Hg2SSe (P3m1), (11-20) surface, 6.4 Å film; PBEsol; specific surface energy 0.22 J/m2
wurtzite ZnO (10-10), slab thickness = 14.2 Å; PBE; specific surface energy 0.85 J/m2
BaAg<sub>2</sub>SnS<sub>4</sub> (001) (I222, no. 23), slab thickness = 8.3 Å; MACE-MPA-0 (machine-learned potential); specific surface energy 0.23 J/m2
Bi<sub>2</sub>O<sub>2</sub>Se (101) (I4/mmm, no. 139), slab thickness = 3.7 Å; PBE; specific surface energy 0.29 J/m2